Calculated properties

r2SCAN+rVV10 run on silver adatom on zinc (0001) finished: distance to the nearest Zn atom (at the easiest hop's saddle) = 2.54 Å, height above the clean surface's outermost atom (at the easiest hop's saddle) = 2.07 Å, Bader charge (at the easiest hop's saddle) = -0.16 e, magnitude of its Hirshfeld spin moment (at the easiest hop's saddle) = 0.00 μB